| Crystal | Theory | Length of the reacting Ti–I bond in the first reactant [angstrom] | Ti-I Mayer BO (reacting bond, reactant 1) | Hirshfeld charge q_Ti in reactant 1 [e] | Internuclear distance of the reacting B–H bond in the second reactant [angstrom] | Mayer bond order of the second reactant's reacting boron–hydrogen bond | Boron partial charge in reactant 2 (Hirshfeld scheme) [e] |
|---|---|---|---|---|---|---|---|
| exchange reaction TiHI₃(g) + BH₃(g) → TiH₂I₂(g) + BH₂I(g) | ωB97X-D3(BJ) | 2.49 | 1.28 | 0.24 | 1.20 | 0.98 | 0.18 |